DFT results

amorphous Nb₂O₅-Ta₂O₅-TiO₂ (26.9 mol% Ta₂O₅ and 14.8 mol% TiO₂, balance Nb₂O₅) / r2SCAN with HSE06's shift (remark: a learned potential made the glass) / computed Tauc-plot optical bandgap 4.22 eV / refractive index at 633 nm 2.158
amorphous Si₀.₇₇Y₀.₂₃O₀.₄₈N₀.₉₄ / r2SCAN with HSE06's shift (remark: a learned potential made the glass) / computed Tauc-plot optical bandgap 4.33 eV / refractive index at 633 nm 1.979
amorphous Al₂O₃-Y₂O₃-ZrO₂ (30 mol% Y₂O₃ and 18.2 mol% ZrO₂, balance Al₂O₃) / r2SCAN with HSE06's shift (remark: a learned potential made the glass) / computed Tauc-plot optical bandgap 5.80 eV / refractive index at 633 nm 1.838
amorphous Si81Al19 oxide / r2SCAN with HSE06's shift (remark: a learned potential made the glass) / computed Tauc-plot optical bandgap 7.01 eV / refractive index at 633 nm 1.484
amorphous Si₀.₆₉Mg₀.₃₁O₀.₄₆N₀.₈₂ / r2SCAN with HSE06's shift (remark: a learned potential made the glass) / computed Tauc-plot optical bandgap 4.89 eV / refractive index at 633 nm 1.870
amorphous Al₂O₃-SiO₂-BaO (29.7 mol% BaO and 29 mol% Al₂O₃, balance SiO₂) / r2SCAN with HSE06's shift (remark: a learned potential made the glass) / computed Tauc-plot optical bandgap 6.11 eV / refractive index at 633 nm 1.603
amorphous Ta₂O₅-Lu₂O₃-HfO₂ (37.3 mol% Ta₂O₅ and 21.4 mol% Lu₂O₃, balance HfO₂) / r2SCAN with HSE06's shift (remark: a learned potential made the glass) / computed Tauc-plot optical bandgap 4.89 eV / refractive index at 633 nm 2.071
amorphous B₂O₃-doped SiO₂ (22 mol% B₂O₃) / r2SCAN with HSE06's shift (remark: a learned potential made the glass) / computed Tauc-plot optical bandgap 8.38 eV / refractive index at 633 nm 1.455
amorphous Se₄₇As₃₀Te₁₇Ge₆ / r2SCAN with HSE06's shift (remark: a learned potential made the glass; this method failed a lab check: Tauc gap, between like materials) / computed Tauc-plot optical bandgap 1.26 eV
amorphous Te₄₇Sb₄₁S₁₂ / r2SCAN with HSE06's shift (remark: a learned potential made the glass; this method failed a lab check: Tauc gap, between like materials) / computed Tauc-plot optical bandgap 0.805 eV
amorphous Na₂O/BaO-doped SiO₂ (11.1 mol% Na₂O and 6.7 mol% BaO) / r2SCAN with HSE06's shift (remark: a learned potential made the glass) / computed Tauc-plot optical bandgap 6.21 eV / refractive index at 633 nm 1.504
amorphous Ge51Nb49 oxide / r2SCAN with HSE06's shift (remark: a learned potential made the glass) / computed Tauc-plot optical bandgap 4.66 eV / refractive index at 633 nm 1.773
amorphous Ge29As25Se46 / r2SCAN with HSE06's shift (remark: a learned potential made the glass; this method failed a lab check: Tauc gap, between like materials) / computed Tauc-plot optical bandgap 1.28 eV
amorphous Ta₂O₅-Nb₂O₅-Al₂O₃ (33 mol% Nb₂O₅ and 31 mol% Al₂O₃, balance Ta₂O₅) / r2SCAN with HSE06's shift (remark: a learned potential made the glass) / computed Tauc-plot optical bandgap 4.57 eV / refractive index at 633 nm 1.984
amorphous Al₂O₃-SiO₂ (47.3 mol% SiO₂, balance Al₂O₃) / r2SCAN with HSE06's shift (remark: a learned potential made the glass) / computed Tauc-plot optical bandgap 6.00 eV / refractive index at 633 nm 1.622
amorphous Hf51Al26Ti23 oxide / r2SCAN with HSE06's shift (remark: a learned potential made the glass) / computed Tauc-plot optical bandgap 4.38 eV / refractive index at 633 nm 2.061
amorphous Si₀.₅₉B₀.₄₁O₁.₀₁N₀.₅₂ / r2SCAN with HSE06's shift (remark: a learned potential made the glass) / computed Tauc-plot optical bandgap 5.00 eV / refractive index at 633 nm 1.634
amorphous Sb₄₇Te₃₈Ge₁₅ / r2SCAN with HSE06's shift (remark: a learned potential made the glass; this method failed a lab check: Tauc gap, between like materials) / computed Tauc-plot optical bandgap 0.390 eV
amorphous Se₄₉As₂₁Ge₂₁S₉ / r2SCAN with HSE06's shift (remark: a learned potential made the glass; this method failed a lab check: Tauc gap, between like materials) / computed Tauc-plot optical bandgap 1.68 eV
amorphous Zr₀.₉₁Hf₀.₀₉O₀.₈N₀.₈ / r2SCAN with HSE06's shift (remark: a learned potential made the glass) / computed Tauc-plot optical bandgap 3.06 eV / refractive index at 633 nm 2.584
amorphous Se₇₅Ge₁₁Sb₉Si₅ / r2SCAN with HSE06's shift (remark: a learned potential made the glass; this method failed a lab check: Tauc gap, between like materials) / computed Tauc-plot optical bandgap 1.62 eV
amorphous Si60Sr40 oxide / r2SCAN with HSE06's shift (remark: a learned potential made the glass) / computed Tauc-plot optical bandgap 6.16 eV / refractive index at 633 nm 1.616
amorphous Al₂O₃-SiO₂-Bi₂O₃ (30.5 mol% SiO₂ and 12.7 mol% Bi₂O₃, balance Al₂O₃) / r2SCAN with HSE06's shift (remark: a learned potential made the glass) / computed Tauc-plot optical bandgap 4.57 eV / refractive index at 633 nm 1.798
amorphous Al₂O₃/B₂O₃-doped SiO₂ (10.9 mol% Al₂O₃ and 4 mol% B₂O₃) / r2SCAN with HSE06's shift (remark: a learned potential made the glass) / computed Tauc-plot optical bandgap 7.13 eV / refractive index at 633 nm 1.483
amorphous Y₂O₃-La₂O₃-HfO₂ (29.1 mol% Y₂O₃ and 28.3 mol% La₂O₃, balance HfO₂) / r2SCAN with HSE06's shift (remark: a learned potential made the glass) / computed Tauc-plot optical bandgap 5.32 eV / refractive index at 633 nm 2.052
amorphous Se₅₀Ge₃₁S₁₉ / r2SCAN with HSE06's shift (remark: a learned potential made the glass; this method failed a lab check: Tauc gap, between like materials) / computed Tauc-plot optical bandgap 1.68 eV
amorphous Al₂O₃-TiO₂-La₂O₃ (29 mol% Al₂O₃ and 15.9 mol% La₂O₃, balance TiO₂) / r2SCAN with HSE06's shift (remark: a learned potential made the glass) / computed Tauc-plot optical bandgap 4.43 eV / refractive index at 633 nm 2.011
amorphous Se₆₂Ge₂₄As₁₄ / r2SCAN with HSE06's shift (remark: a learned potential made the glass; this method failed a lab check: Tauc gap, between like materials) / computed Tauc-plot optical bandgap 1.58 eV
amorphous Al₂O₃-doped SiO₂ (21.2 mol% Al₂O₃) / r2SCAN with HSE06's shift (remark: a learned potential made the glass) / computed Tauc-plot optical bandgap 6.47 eV / refractive index at 633 nm 1.509
amorphous B₀.₆₁Si₀.₃₉O₁.₄₃N₀.₁₈ / r2SCAN with HSE06's shift (remark: a learned potential made the glass) / computed Tauc-plot optical bandgap 6.21 eV / refractive index at 633 nm 1.512
amorphous Zr₀.₈₉Hf₀.₁₁O₂ / r2SCAN with HSE06's shift (remark: a learned potential made the glass) / computed Tauc-plot optical bandgap 5.02 eV / refractive index at 633 nm 2.196
amorphous Al67Hf18Zr15 oxide / r2SCAN with HSE06's shift (remark: a learned potential made the glass) / computed Tauc-plot optical bandgap 5.70 eV / refractive index at 633 nm 1.852